[PBE] tetragonal CrVO4 [#109], (110) surface, d_slab = 9.1 Å: largest spin moment on one atom = 2.560 μB